{"compound": "pseudomorphic Fe on Pd(111)", "method": "DFT (PBEsol)", "remark": "the same calculation in r2SCAN+rVV10 missed its lab check on wetting", "energy per atom to add ML 1, referenced to strain-free bulk metal (negative if wetting) [eV]": 0.44, "change in surface free energy from the first ML at 0 K, with the metal chemical potential set to the bulk metal [J/m2]": 1.08, "−E_ads per atom for the first monolayer, relative to free atoms (positive = bound) [eV]": 5.22, "overlayer-to-subsurface energy difference per atom, E_sub − E_surf, for the first ML capped by one substrate layer [eV]": -0.74}
{"compound": "Lu₃Ru", "space_group": "Pnma", "system": "at the r2SCAN equilibrium geometry, lattice constants ordered c < a < b", "method": "r2SCAN + Boltzmann transport with a constant relaxation time", "remark": "this method missed its lab check on Hall coefficients for a constant mean free path", "ordinary Hall effect (OHE) coefficient in a weak a-axis magnetic field at 295 K (negative for electrons) [×10⁻¹⁰ m³/C]": -3.95, "normal Hall coefficient at 295 K (low field along b, negative for n-type conduction) [×10⁻¹⁰ m³/C]": -12.8, "low-field ordinary Hall coefficient RH at 295 K for B ∥ c [×10⁻¹⁰ m³/C]": -2.42, "direction-averaged ordinary low-field Hall coefficient RH at 295 K (negative for electrons) [×10⁻¹⁰ m³/C]": -6.37}
{"compound": "BCl₂⁻ + O dissociation channel of isolated BOCl₂⁻", "method": "ωB97M-V//ωB97X-D3(BJ)", "remark": "not checked against measurements", "dissociation energy D_0 [eV]": 8.59}
{"compound": "gas-phase dissociative electron attachment e⁻ + PH2(OSiMe3) → PH(OSiMe3)⁻ + H", "method": "ωB97M-V//ωB97X-D3(BJ)", "remark": "not checked against measurements", "0 K thermochemical limit for the reaction [eV]": 2.35}
{"compound": "amorphous oxide with a metal composition of In:Ga:Zn = 1:2:1", "system": "In atom (neighbours O at 2.19, 2.19, 2.22, 2.25 and 2.31 Å; H at 1.75 Å; nearest metal Zn at 2.94 Å; 1.75 Å from the defect) at interstitial H (charge -1; as H on metal; nearest metals In at 1.8 Å, Ga at 2.2 Å, Ga at 2.7 Å, Zn at 3.1 Å and In at 3.1 Å)", "method": "r2SCAN meta-GGA", "remark": "such values missed their lab check, which had only other elements; a learned potential made the glass; usually not the lowest form at this charge", "indium-115 quadrupolar coupling C_Q [MHz]": -324, "EFG tensor asymmetry": 0.21}
{"compound": "Pca2₁ HfO₂ with 3.12% Sr on cation sites, compensated by vacancies on 1.56% of O sites", "system": "(001) film, 0% biaxial strain, one Hf₃₁SrO₆₃ SQS", "method": "r2SCAN+rVV10", "effective coordination number of Sr": 6.3, "mean interatomic distance from Sr to its bonded neighbors [Å]": 2.435, "effective coordination number of Hf": 6.7, "mean interatomic distance from Hf to its bonded neighbors [Å]": 2.128, "effective coordination number of O": 3.4, "mean interatomic distance from O to its bonded neighbors [Å]": 2.129}
{"compound": "monoclinic ZrO2", "space_group": "P21/c", "system": "F on O's site next to a vacancy of O, charge +1, on the O site with 4 Zr at 2.15 to 2.27 Å and the O site with 3 Zr at 2.05 to 2.16 Å", "method": "r2SCAN meta-GGA", "net atomic charge from Bader analysis for one O atom 3.6 Å from the center of the defect [e]": -1.34, "net atomic charge from Bader analysis for one Zr atom 3.6 Å from the center of the defect [e]": 2.67, "average Bader charge of 2 O atoms 3.9 Å from the defect center [e]": -1.34, "net atomic charge from Bader analysis for one O atom 4.6 Å from the center of the defect [e]": -1.35}
{"compound": "gaseous MgH(NMe2)", "system": "name: (dimethylamido)hydridomagnesium", "method": "ωB97M-V without VV10//ωB97X-D3(BJ)", "μ [D]": 0.23}
{"compound": "bare Mo(110) slab", "system": "reaction C2H5S* → C2H5* + S* at a full inhibitor layer of ethanethiol (bound by EtSH → C2H5S* + ½ H2; 5.9 per nm²), in-plane cell area 1.54 nm²", "method": "transition-state theory on r2SCAN+rVV10", "remark": "this method missed its lab check on layers' densities and losses; the products may lie far above their lowest places", "log10 kr (reverse reaction, kr in s⁻¹) at 250 °C": 8.9}
{"compound": "the aqueous reaction H2O2 + SiF(OH)2(SiH3) → H2O + SiF(OH)2(OSiH3)", "system": "undissociated molecules at 1 mol/L in pure water, no explicit solvent", "method": "r2SCAN-D4/SMD//B3LYP-D4", "remark": "checked against only a few measurements", "reaction free energy at 25 °C [kJ mol⁻¹]": -534.8}
{"compound": "aqueous conversion of [Cu(CHO2)(H2O)2] (distorted T-shaped, singlet, ligand bound by 1 carboxyl O) to [Cu(CHO2)(H2O)] (linear, singlet, ligand bound by 1 carboxyl O)", "system": "balanced by liquid water; ligand, in any protonation state: formate", "method": "LC-ωPBE-D3(BJ)/SMD//B3LYP-D4 with no outer waters", "remark": "not checked against measurements", "Gibbs energy change under standard-state conditions at 25 °C [kJ mol⁻¹]": -10.8}
{"compound": "low-density amorphous InGaZnO₄ (5.24 g/cm³) with one O atom replaced by N", "system": "charge q = 0, N bound to two Ga atoms at 1.93 and 1.94 Å and one Zn atom at 2.03 Å", "method": "r2SCAN meta-GGA", "remark": "a learned potential made the glass", "QTAIM charge of that N atom [e]": -1.14}
{"compound": "bare Cu2O(111)", "system": "ordered monolayer of the phosphonic acid C11H26NO3P (R-PO(OH)2 → RPO3H* + H*, R = 11-aminoundecyl, H* on a surface anion)", "method": "optB88-vdW on rev-vdW-DF2 geometries", "remark": "not checked against measurements; a non-stoichiometric surface may be more stable; a small difference, which magnifies errors; at one density or more, not every molecule is bonded to the surface; at one density or more, protons moved, so the layer isn't quite the equation's product; at one density or more, includes a rearrangement of the surface", "ΔE per added molecule (3.23 → 4.84 molecules/nm², ΔE < 0 favorable) [eV]": -3.1}
{"compound": "fluorinated monoclinic HfO2(-111), with 18.3 F per nm²", "system": "ligand transfer F* + AlH(CH3)2 → H* + AlF(CH3)2, which hands H to a top Hf atom (originally bonded to 5 F and 3 O), 1.31 nm² cell", "method": "rev-vdW-DF2//r2SCAN+rVV10", "remark": "not checked against measurements; the starting site has a lower form; the surface is metastable, as it has a lower form", "initial-state adsorption energy E_ads (negative values indicate binding) [eV]": -1.50}
{"compound": "amorphous In-Ga-Zn oxide (In:Ga:Zn = 4:2:3)", "system": "O atom (neighbours Zn at 1.93 Å (which has 4 O), Zn at 2.02 Å (4 O), In at 2.06 Å (5 O)), defect-free, quenched sample 1", "method": "r2SCAN ΔSCF", "remark": "not checked against measurements; a learned potential made the glass", "oxygen 1s core-level binding energy minus its mean value in the film without defects [eV]": -0.63}
{"compound": "amorphous oxide with a metal composition of In:Ga:Zn = 2:1:1", "system": "O atom (neighbours In at 2.09 Å (which has 5 O), In at 2.13 Å (4 O), In at 2.29 Å (6 O), In at 2.30 Å (6 O); 2.55 Å from the defect) at an O vacancy (charge +2; the missing O was bonded to 3 In; nearest metals In at 2.2 Å, In at 2.5 Å, Ga at 2.7 Å, Zn at 2.7 Å and Zn at 2.8 Å)", "method": "LAK ΔSCF on r2SCAN geometries", "remark": "not checked against measurements; a learned potential made the glass; includes a lasting rearrangement of the glass; without the cell's charged background, about 0.2 eV higher per unit of positive charge", "oxygen 1s core-level binding energy minus its mean value in the film without defects [eV]": 0.58}
{"compound": "(2,4-dimethylpentadienyl)(ethylcyclopentadienyl)ruthenium adsorbed on bare Co(0001)", "system": "coverage 0.68 per nm², intact", "method": "vdW-DF2", "remark": "partly dissociated, with a bond stretched by over 18%; at best metastable, as a reacted form is lower in r2SCAN+rVV10", "shortest Ru(adsorbate)-Co(surface) bond length [Å]": 2.62}
{"compound": "GaP", "space_group": "P6₃mc", "system": "γ-line for a rigid shift of 1/3[21̄1̄0] on the (0001) plane, cut between bilayers, i.e. shuffle set", "method": "r2SCAN meta-GGA", "slip vector magnitude [Å]": 3.842}
{"compound": "the gas-phase dissociative ionization e⁻ + Al(SiCl3)Cl2 → AlCl2 + SiCl3⁺ + 2 e⁻", "method": "CCSD(T)//ωB97X-D3(BJ)", "remark": "not checked against measurements", "0 K thermochemical limit for the reaction [eV]": 10.88}
{"compound": "P42/nmc tetragonal Hf₀.₅Zr₀.₅O₂:N (3.12% of anion sites) with charge-compensating V_O (1.56% of O sites)", "system": "0% biaxial strain relative to the polar phase's (001) plane, lowest-energy orientation for this phase, one Hf₁₆Zr₁₆O₆₁N₂ SQS cell", "method": "DFT-LDA", "remark": "not checked against measurements", "smallest pseudocubic lattice constant [Å]": 4.999, "median of the three pseudocubic lattice parameters [Å]": 5.021, "max(apc, bpc, cpc) [Å]": 5.194}
{"compound": "bare W(110) slab", "system": "reaction [C6H5N]H* + Hf(MeCp)2Me(OMe) → [C6H5N]Hf(MeCp)2(OMe)* + CH4 (Hf(MeCp)2Me(OMe) = methoxo(methyl)bis(methylcyclopentadienyl)hafnium) at a full inhibitor layer of aniline (bound by aniline → C6H6N* + ½ H2; 2.0 per nm²), in-plane cell area 1.48 nm²", "method": "rev-vdW-DF2//r2SCAN+rVV10", "remark": "not checked against measurements; a spectator ligand has slipped on or left its metal", "transition-state energy relative to the separated reactants [eV]": 0.49, "energy barrier with respect to the adsorbed state [eV]": 1.42}
{"compound": "gaseous Mo(iPrCp)2H", "system": "name: hydridobis(isopropylcyclopentadienyl)molybdenum", "method": "PBE0-D3(BJ)//ωB97X-D3(BJ)", "remark": "not checked against measurements", "vertical ionization energy [eV]": 5.85, "VEA [eV]": 0.48, "electron affinity (adiabatic) [eV]": 0.67, "negative-ion vertical detachment energy [eV]": 0.74}
{"compound": "Cu atom inserted into amorphous As₂Se₃", "system": "charge +1 e, most stable site in each amorphous cell, cell-averaged", "method": "r2SCAN meta-GGA", "remark": "this method missed its lab check; a learned potential made the glass; the guest binds to a flaw of the glass in some cells", "distance between Cu and the closest atom [Å]": 2.38}
{"compound": "near-interface oxygen vacancy in a-Al₂O₃/a-InGaZn₄O₇", "system": "1.4 Å into the amorphous InGaZn4O7 from interface 2, total charge +1, reaction: H in the O vacancy → the vacancy + H on a nearby anion", "method": "r2SCAN + harmonic transition-state theory", "remark": "one path at one site in one model; the products have a lower arrangement; only H's modes are counted; no tunnelling; not checked against measurements", "hydrogen-to-deuterium isotope effect on the backward reaction rate at 125 °C": 5.5, "hydrogen-to-deuterium isotope effect on the backward reaction rate at 400 °C": 2.8}